Computed values

compound; system; method; remark; total energy relative to the perovskite end members (0.625 SrTiO3 + 0.375 SrSnO3) [meV per formula unit]
perovskite SrTiO3 with 3 Ti replaced by Sn in a supercell of 8 formula units; single SQS, relaxed to zero stress; GGA-PBEsol; not checked against measurements; 36.3